{"compound": "atomic Si adsorbed on Si-terminated Mo5Si3(110)", "method": "RPBE//rev-vdW-DF2", "remark": "the same calculation in rev-vdW-DF2 missed its lab check", "formation energy (reference species: SiH4(g), H2(g)) [eV]": 0.18}
{"compound": "capacitor stack at 0 V (film: wurtzite Al0.75Sc0.25N (0001), both electrodes: B-terminated TiB2 (0001))", "system": "8 cation planes thick, ordered alloy with zigzag chains of the rarer cation, AlB2-type TiB2 strained to fit the film, abrupt single-domain model, planes counted from the interface that the polarization points away from", "method": "r2SCAN+rVV10", "remark": "not checked against measurements; the electrode is strained by up to 6.8%", "out-of-plane polar displacement of cations relative to anions in cation layer 7 [Å]": 0.57, "out-of-plane polar displacement of cations relative to anions in cation layer 8 [Å]": 0.60}
{"compound": "HI/Ru(0001)", "method": "rev-vdW-DF2", "remark": "some starts fell apart, so it may be short-lived", "shortest I–Ru bond length between adsorbate and surface [Å]": 2.68, "intra-adsorbate I–H bond length [Å]": 1.68}
{"compound": "single Na adatom on a free-standing pristine hexagonal SiO2 bilayer", "system": "at the transition state for passing through", "method": "r2SCAN+rVV10", "magnitude of z relative to the sheet midplane [Å]": 0.00, "net Bader charge of Na [e]": 0.63, "μ_Na (Hirshfeld) [Bohr magnetons]": 0.25, "total spin magnetic moment [Bohr magnetons]": 1, "nearest-neighbour Na–O distance [Å]": 2.71, "nearest-neighbour Na–Si distance [Å]": 3.21}
{"compound": "rhombohedral ZnInGaO4 (indium gallium zinc oxide)", "space_group": "R3m", "system": "B incorporated on the In sublattice", "method": "HSE06", "remark": "a further charge may be stable", "lowest stable charge state q [e]": 0.00}
{"compound": "gas-phase silylation Rh(C2H4)2(acac) + Si2H6 → Rh(C2H4)2(SiH3) + SiH3OC(CH3)(CHC(CH3)(O))", "system": "acac: acetylacetonate", "method": "r2SCAN-D4//ωB97X-D3(BJ)", "remark": "not checked against measurements; a far lower saddle may exist", "ΔHTS (298 K, singlet, step 1 of 2, vs. separated reactants) [kJ mol⁻¹]": 48.3}
{"compound": "the reaction Al(C2H5)2* + TiF4* → Al(C2H5)2F* + TiF3* on Al-terminated Al3Ti(110)", "method": "harmonic transition-state theory on r2SCAN+rVV10//rev-vdW-DF2", "remark": "the same calculation in rev-vdW-DF2 missed its lab check on barriers; further bonds break past the saddle", "log10 of the forward rate constant in site⁻¹ s⁻¹ at 200 °C and unit coverages": 5.4, "log10 of the forward rate constant in site⁻¹ s⁻¹ at 300 °C and unit coverages": 6.7, "log10 of the forward rate constant in site⁻¹ s⁻¹ at 400 °C and unit coverages": 7.5}
{"compound": "a-InGaO (In:Ga = 3:1)", "system": "O atom (bonded to 3 In and 1 Ga; 2.82 Å from the defect) at interstitial H (charge -1; as a hydroxyl; nearest metals In at 2.5 Å, In at 2.5 Å, In at 2.8 Å, In at 3.0 Å and In at 3.1 Å)", "method": "HSE06 on r2SCAN geometries", "remark": "such values missed their lab check; a learned potential made the glass; it may ionize in a larger cell; metals trap two of the electrons, and in HSE06 such forms are almost never as stable as charge +1; includes a lasting rearrangement of the glass", "C_Q(¹⁷O) [MHz]": -2.75}
{"compound": "substitutional Ni on the Al site at the Σ5(310)[001] symmetric tilt grain boundary of CsCl-type RuAl", "system": "1.18 solute atoms per nm²", "method": "r2SCAN", "remark": "the functionals differ on the solute's moment", "μ(Ni solute) [Bohr magnetons]": 0.39}
{"compound": "Cu(P(CH3)3) adsorbed on Cu(111)", "method": "rev-vdW-DF2", "shortest bond from adsorbate Cu to surface Cu [Å]": 2.40, "intra-adsorbate Cu–P bond length [Å]": 2.20, "intra-adsorbate C–P bond length [Å]": 1.83}
{"compound": "bare Mo(110)", "system": "reaction Mo(cht)(CO)3 → Mo(cht)(CO)2* + CO* (Mo(cht)(CO)3 = tricarbonyl(cycloheptatriene)molybdenum) at a full inhibitor layer of butanethiol (bound by BuSH → C4H9S* + ½ H2; 5.9 per nm²), less one molecule per cell,, 1.54 nm² cell", "method": "rev-vdW-DF2//r2SCAN+rVV10", "remark": "not checked against measurements; a higher saddle may lie on the way; from a constrained structure, not a true saddle; other bonds change too; the inhibitors move aside, over an unknown barrier; the top may be a constrained point on the way into the layer", "energy of the transition state with respect to the separated reactants [eV]": 1.93, "change in transition-state energy due to the inhibitor (inhibited − uninhibited, most favorable site on each) [eV]": 6.87}
{"compound": "a Si dangling bond (backed by three C) near the interface of Al2O3 on 4H-SiC(0001)", "system": "0.8 Å into the 4H-SiC from interface 1, the Si face, (0001), of 4H-SiC against Al2O3, total charge 0, reaction: Si• + H2O → Si-OH + H", "method": "RPBE", "remark": "one path at one site in one model; an end point may not be fully relaxed; more than one step, with one saddle converged; not checked against measurements", "transition-state energy relative to the isolated neutral dangling bond and gas-phase H2O [eV]": 0.57}
{"compound": "OH-terminated amorphous HfO2 (6.7 OH nm⁻²)", "system": "tetrakis(ethylmethylamido)hafnium adsorbed on a full inhibitor layer of bis(dimethylamino)dimethylsilane (bound by SiMe2(NMe2)2 + H* → SiC4H12N* + C2H7N; 1.7 per nm²), less one molecule per cell,, 1.19 nm² cell", "method": "HSE06-D3(BJ)//r2SCAN+rVV10", "remark": "not checked against measurements; crowded by its periodic images; one patch of a glass that a learned potential made", "E_ads of the molecule (negative = bound) [eV]": -1.75}
{"compound": "clean C54-TiSi2(001)", "system": "HfCl4 adsorbed on a full inhibitor layer of bis(dimethylamino)dimethylsilane (bound by SiMe2(NMe2)2 → SiC4H12N* + C2H6N*; 1.3 per nm²), 1.57 nm² cell", "method": "rev-vdW-DF2//r2SCAN+rVV10", "remark": "not checked against measurements; it binds more strongly between the inhibitors; the slab has a lower form", "E_ads of the molecule (negative = bound) [eV]": -0.32}
{"compound": "HfO2, tetragonal, S.G. P42/nmc, cation sites 6.25% Mg and 12.5% Ta", "system": "stress-free, one quasi-random Hf26Ta4Mg2O64 cell", "method": "r2SCAN+rVV10", "remark": "not checked against measurements; the tetragonal cell is distorted, and is tetragonal only on average", "shortest lattice parameter of the pseudocubic cell [Å]": 5.026, "intermediate pseudocubic lattice parameter [Å]": 5.044, "longest edge of the pseudocubic cell [Å]": 5.170}
{"compound": "the reaction CH3CHCHC* → CH3CCHC* + H* on Co(0001)", "method": "harmonic transition-state theory on r2SCAN+rVV10//rev-vdW-DF2", "remark": "the same calculation in rev-vdW-DF2 missed its lab check on barriers", "200 °C forward rate constant, log10(k/s⁻¹)": 8.0, "300 °C forward rate constant, log10(k/s⁻¹)": 8.9, "400 °C forward rate constant, log10(k/s⁻¹)": 9.5, "log10(k_rev/s⁻¹) at 300 °C, per site at unit coverages": 8.4}
{"compound": "parallel bilayer of CdI2-type CaCl2 on InSe sliding from AbbA BcA to AbbA CaB stacking", "system": "sites lettered from the bottom, anions in capitals, strained to a common lattice", "method": "optB86b-vdW", "remark": "not checked against measurements", "lattice constant [Å]": 4.036, "change in electrostatic potential difference across the slab (vacuum above minus vacuum below) [mV]": -68.9, "switchable P_2D (half the absolute change in vertical dipole per area) [pC/m]": 0.305}
{"compound": "tetragonal TaP (tantalum phosphide)", "space_group": "I4_1md", "system": "isolated 0.5 nm thick (100) slab, 3 atomic layers, 300 K, current along [010]", "method": "r2SCAN", "remark": "not checked against measurements; magnetic here, unlike the bulk, perhaps spuriously", "ballistic-limit G/W [G₀/nm]": 2.48, "area-normalized ballistic conductance [×10¹⁵ S/m²]": 0.385, "ballistic conductance per unit area relative to bulk": 7.53, "electrical conductivity normalized to the bulk value for the same constant relaxation time": 3.48, "majority-spin ballistic conductance fraction G_maj/(G_maj + G_min) [%]": 70}
{"compound": "OH-terminated amorphous SiO2 (4.1 OH nm⁻²)", "system": "reaction tBuCOOH → O2CtBu* + H* (by O-H scission, opening one of the surface's Si-O bonds; tBuCOOH = pivalic acid), 1.45 nm² cell, gas at 10 Pa", "method": "transition-state theory on HSE06-D3(BJ)//r2SCAN+rVV10", "remark": "r2SCAN+rVV10 missed its lab check on sticking probabilities; one patch of a glass that a learned potential made; the product can fall back, so it assumes a further step that takes 1 s; the slab has a lower form; with estimated vibrations", "log10 of the site-normalised net rate (s⁻¹) at 150 °C, parallel reactions not considered": -7.4, "log10 of the site-normalised net rate (s⁻¹) at 250 °C, parallel reactions not considered": -8.2, "log10 of the site-normalised net rate (s⁻¹) at 350 °C, parallel reactions not considered": -9.3, "log10 of the site-normalised net rate (s⁻¹) at 450 °C, parallel reactions not considered": -10.1}
{"compound": "gaseous BH2(NEt2)", "system": "name: (diethylamino)borane", "method": "PBE0-D3(BJ)//ωB97X-D3(BJ)", "remark": "not checked against measurements", "IP_ad [eV]": 8.74}
{"compound": "In-Ga-Zn oxide (amorphous, 1:3:2 metal atomic ratio)", "system": "O atom (bonded to 3 Ga and 1 Zn; 3.05 Å from the defect) at an O vacancy (charge +2; the missing O was bonded to 2 In, 1 Ga and 1 Zn; nearest metals In at 2.1 Å, Ga at 2.2 Å, Zn at 2.5 Å, Zn at 3.6 Å and In at 3.6 Å)", "method": "r2SCAN", "remark": "not checked against measurements; a learned potential made the glass; without the cell's charged background, about 0.2 eV higher per unit of positive charge; with the core hole its sign may differ", "O 1s BE shift (initial state only) vs. mean O BE of the defect-free film [eV]": 0.24, "initial-state oxygen 1s core-electron binding energy minus that of the same atom without the defect [eV]": 0.13}
{"compound": "the aqueous cleavage of the Si-N bond of Si(NH2)2F-NHSiH3 (a cluster model of silicon nitride) by HF2⁻", "system": "6 further explicit waters, etchant at 1 mol/L, associative path", "method": "ωB97M-V/SMD//B3LYP-D4", "remark": "this method missed its lab check; in ωB97M-V/SMD it lies below a neighboring minimum, so is no barrier from that side", "Gibbs free energy of TS2 (2 H transfers) relative to the separated reactants at 25 °C [kJ mol⁻¹]": 10.6}
{"compound": "gas-phase protolysis Ir(MeCp)(chd) + HI → Ir(chd)I + MeCpH", "system": "MeCpH: 1-methylcyclopentadiene, chd: 1,3-cyclohexadiene", "method": "transition-state theory with Eckart tunneling on PBE0-D3(BJ)//ωB97X-D3(BJ)", "remark": "the same calculation in ωB97M-V missed its lab check on rates", "log10(k∞/cm³ molecule⁻¹ s⁻¹) at 100 °C": -23.9, "log10(k∞/cm³ molecule⁻¹ s⁻¹) at 200 °C": -21.8, "log10(k∞/cm³ molecule⁻¹ s⁻¹) at 300 °C": -20.4, "log10(k∞/cm³ molecule⁻¹ s⁻¹) at 400 °C": -19.5}
{"compound": "otherwise chlorine-terminated Si(001)-2×1 surface", "system": "reaction H2O(g) → OH* + H* (dissociative adsorption) at the two atoms of one dimer (bare Si and bare Si), 2.36 nm² cell", "method": "HSE06-D3(BJ)//r2SCAN+rVV10", "remark": "r2SCAN+rVV10 missed its lab check on barriers", "ΔE‡ relative to the adsorbed reactants [eV]": 0.50, "barrier height measured from the separated reactants [eV]": -0.66, "reverse activation energy [eV]": 2.11}